Calculated properties

When Gd3Lu13O24 [No. 5] is calculated with r²SCAN, the n(Lu 4f) per atom summed over filled states is 14, the occupied Lu 4f band center relative to the valence band maximum is -1.67 eV, the n(O 2p) per atom summed over filled states is 4.9 and the occupied O 2p band center relative to the valence band maximum is -2.02 eV.
When FeRh2IrO8 [No. 65] is calculated with r²SCAN+U, the n(O 2p) per atom summed over filled states is 4.9 and the oxygen 2p band centre (filled states only, Fermi level at zero) is -4.39 eV.
When CsKPb2Cl6 [No. 146] is calculated with r²SCAN+rVV10, the n(Cs 5p) per atom summed over filled states is 6.0, the occupied Cs 5p band center relative to the valence band maximum is -7.34 eV, the n(K 3p) per atom summed over filled states is 6.0, the occupied K 3p band center relative to the valence band maximum is -12.72 eV, the n(Pb 6s) per atom summed over filled states is 2.0 and the occupied Pb 6s band center relative to the valence band maximum is -6.48 eV.
We ran r²SCAN on RhSnAs [No. 14] and found that its n(As 4s) per atom summed over filled states is 1.7, its arsenic 4s band centre (filled states only, Fermi level at zero) is -11.08 eV, its n(As 4p) per atom summed over filled states is 3.3 and its arsenic 4p band centre (filled states only, Fermi level at zero) is -3.38 eV.
We ran r²SCAN on BaMgAg4In2 [No. 166] and found that its n(Ba 5p) per atom summed over filled states is 6.0, its barium 5p band centre (filled states only, Fermi level at zero) is -13.88 eV, its n(Ag 4d) per atom summed over filled states is 9.8, its silver 4d band centre (filled states only, Fermi level at zero) is -5.12 eV, its n(In 5s) per atom summed over filled states is 1.5 and its indium 5s band centre (filled states only, Fermi level at zero) is -5.56 eV.
When Cs2RbKBr4 [P2/m] is calculated with r²SCAN+rVV10, the n(Cs 5p) per atom summed over filled states is 6.0, the occupied Cs 5p band center relative to the valence band maximum is -6.33 eV, the n(Rb 4p) per atom summed over filled states is 6.0, the occupied Rb 4p band center relative to the valence band maximum is -8.64 eV, the n(K 3p) per atom summed over filled states is 6.0 and the occupied K 3p band center relative to the valence band maximum is -11.51 eV.
When BaGa2HfCl8 [No. 10] is calculated with r²SCAN+rVV10, the n(Ba 5p) per atom summed over filled states is 6.0, the occupied Ba 5p band center relative to the valence band maximum is -12.23 eV, the n(Ga 4s) per atom summed over filled states is 2.0, the occupied Ga 4s band center relative to the valence band maximum is -2.72 eV, the n(Ga 4p) per atom summed over filled states is 0.8 and the n(Hf 5d) per atom summed over filled states is 2.4.
When PbNp2O8 [No. 12] is calculated with r²SCAN, the n(Np 5f) per atom summed over filled states is 3.6, the occupied Np 5f band center relative to the valence band maximum is -2.37 eV, the n(O 2p) per atom summed over filled states is 4.4 and the occupied O 2p band center relative to the valence band maximum is -2.65 eV.
When AcWO4F [No. 12] is calculated with r²SCAN, the n(Ac 6d) per atom summed over filled states is 0.9, the occupied Ac 6d band center relative to the valence band maximum is -2.39 eV, the n(Ac 5f) per atom summed over filled states is 0.4, the occupied Ac 5f band center relative to the valence band maximum is -1.68 eV, the n(W 5d) per atom summed over filled states is 3.2 and the occupied W 5d band center relative to the valence band maximum is -3.21 eV.
When Mg6AgIn2 [No. 12] is calculated with r²SCAN, the n(Ag 4d) per atom summed over filled states is 9.9, the silver 4d band centre (filled states only, Fermi level at zero) is -5.21 eV, the n(In 5s) per atom summed over filled states is 1.7, the indium 5s band centre (filled states only, Fermi level at zero) is -5.75 eV, the n(In 5p) per atom summed over filled states is 3.5 and the indium 5p band centre (filled states only, Fermi level at zero) is -2.73 eV.
We ran r²SCAN on Zr8NS2 [No. 12] and found that its n(Zr 4d) per atom summed over filled states is 3.0, its zirconium 4d band centre (filled states only, Fermi level at zero) is -1.74 eV, its n(N 2p) per atom summed over filled states is 4.1, its nitrogen 2p band centre (filled states only, Fermi level at zero) is -4.96 eV, its n(S 3p) per atom summed over filled states is 4.4 and its sulfur 3p band centre (filled states only, Fermi level at zero) is -5.93 eV.
When K3MnCrO8 [R3m] is calculated with r²SCAN, the n(K 3p) per atom summed over filled states is 6.0, the occupied K 3p band center relative to the valence band maximum is -11.33 eV, the n(Mn 3d) per atom summed over filled states is 4.7, the occupied Mn 3d band center relative to the valence band maximum is -5.49 eV, the n(Cr 3d) per atom summed over filled states is 3.9 and the occupied Cr 3d band center relative to the valence band maximum is -3.24 eV.
When Pd8AuGe2 [No. 71] is calculated with r²SCAN, the n(Pd 4d) per atom summed over filled states is 9.3, the palladium 4d band centre (filled states only, Fermi level at zero) is -2.73 eV, the n(Au 5d) per atom summed over filled states is 9.7, the gold 5d band centre (filled states only, Fermi level at zero) is -4.19 eV, the n(Ge 4s) per atom summed over filled states is 1.4 and the germanium 4s band centre (filled states only, Fermi level at zero) is -9.40 eV.
We ran r²SCAN on Sr2ZrPt4Ga3 [No. 115] and found that its n(Ga 4p) per atom summed over filled states is 2.4 and its gallium 4p band centre (filled states only, Fermi level at zero) is -3.16 eV.
We ran r²SCAN on CsCeF5 [No. 14] and found that its n(F 2p) per atom summed over filled states is 5.5 and its occupied F 2p band center relative to the valence band maximum is -1.23 eV.
When ScPdZnGa [No. 216] is calculated with r²SCAN, the n(Ga 4s) per atom summed over filled states is 1.3, the gallium 4s band centre (filled states only, Fermi level at zero) is -6.93 eV, the n(Ga 4p) per atom summed over filled states is 2.7 and the gallium 4p band centre (filled states only, Fermi level at zero) is -3.17 eV.
When CaGe3Se4 [No. 6] is calculated with r²SCAN, the n(Ge 4s) per atom summed over filled states is 1.9, the occupied Ge 4s band center relative to the valence band maximum is -7.26 eV, the n(Ge 4p) per atom summed over filled states is 2.0, the n(Se 4p) per atom summed over filled states is 4.6 and the occupied Se 4p band center relative to the valence band maximum is -3.24 eV.
When YPdZn4 [Cmcm] is calculated with r²SCAN, the n(Y 4d) per atom summed over filled states is 2.7, the yttrium 4d band centre (filled states only, Fermi level at zero) is -2.06 eV, the n(Pd 4d) per atom summed over filled states is 9.5, the palladium 4d band centre (filled states only, Fermi level at zero) is -3.44 eV, the n(Zn 3d) per atom summed over filled states is 10 and the zinc 3d band centre (filled states only, Fermi level at zero) is -7.36 eV.
When YRh3Ge2 [P6/mmm] is calculated with r²SCAN, the n(Y 4d) per atom summed over filled states is 1.9, the yttrium 4d band centre (filled states only, Fermi level at zero) is -2.71 eV, the n(Rh 4d) per atom summed over filled states is 8.4, the rhodium 4d band centre (filled states only, Fermi level at zero) is -2.88 eV, the n(Ge 4s) per atom summed over filled states is 1.3 and the germanium 4s band centre (filled states only, Fermi level at zero) is -9.78 eV.
We ran r²SCAN on LaAu3Bi [No. 63] and found that its n(Bi 6s) per atom summed over filled states is 1.9, its bismuth 6s band centre (filled states only, Fermi level at zero) is -10.98 eV, its n(Bi 6p) per atom summed over filled states is 3.3 and its bismuth 6p band centre (filled states only, Fermi level at zero) is -3.26 eV.
We ran r²SCAN on ZrPd2P2 [No. 164] and found that its n(Zr 4d) per atom summed over filled states is 3.1, its zirconium 4d band centre (filled states only, Fermi level at zero) is -3.07 eV, its n(Pd 4d) per atom summed over filled states is 9.2, its palladium 4d band centre (filled states only, Fermi level at zero) is -3.99 eV, its n(P 3p) per atom summed over filled states is 3.7 and its phosphorus 3p band centre (filled states only, Fermi level at zero) is -4.45 eV.
When ScMgRuPd [No. 99] is calculated with r²SCAN, the n(Sc 3d) per atom summed over filled states is 1.8, the scandium 3d band centre (filled states only, Fermi level at zero) is -1.91 eV, the n(Ru 4d) per atom summed over filled states is 7.8, the ruthenium 4d band centre (filled states only, Fermi level at zero) is -1.45 eV, the n(Pd 4d) per atom summed over filled states is 9.5 and the palladium 4d band centre (filled states only, Fermi level at zero) is -3.18 eV.
We ran r²SCAN on Mg2Zn2Al3 [C2/m] and found that its n(Zn 3d) per atom summed over filled states is 10, its zinc 3d band centre (filled states only, Fermi level at zero) is -7.91 eV, its n(Al 3p) per atom summed over filled states is 2.7 and its aluminum 3p band centre (filled states only, Fermi level at zero) is -3.71 eV.
When Y3Pd3Cu2 [Cmcm] is calculated with r²SCAN, the n(Y 4d) per atom summed over filled states is 2.0, the yttrium 4d band centre (filled states only, Fermi level at zero) is -2.33 eV, the n(Pd 4d) per atom summed over filled states is 9.4, the palladium 4d band centre (filled states only, Fermi level at zero) is -3.23 eV, the n(Cu 3d) per atom summed over filled states is 9.7 and the copper 3d band centre (filled states only, Fermi level at zero) is -3.11 eV.